DFT results

When the (11$\bar{2}$3) face of scandium zirconium oxide ScZrO$_3$ (space group R32) is calculated with DFT-r2SCAN, the surface formation energy is 1.4 J/m².